[rev-vdW-DF2] O3 adsorbed on Ru(0001) precovered with 3.1 Me-amd per nm², 1.59 nm² cell, Me-amd: N,N'-dimethylacetamidinate (remark: includes a transfer of charge that depends on the cell, and is probably overstated; an adsorbed state may be short-lived; only a state on top of the layer, and a chemisorbed one may have been missed; it may split as it lands): longest oxygen-oxygen bond length in the adsorbate = 1.38 Å